{"compound": "La3PAs2", "space_group": "Immm", "system": "(100)-oriented surface, slab thickness = 8.6 Å", "method": "WC", "VBM depth below vacuum [eV]": 3.23}
{"compound": "In4MgSr5", "space_group": "P4/mmm", "system": "(110)-oriented surface, slab thickness = 8.6 Å", "method": "r2SCAN meta-GGA", "near-Fermi-level density of states (DOS, window half-width ≈ 0.2 eV) [states/eV per atom]": 0.791}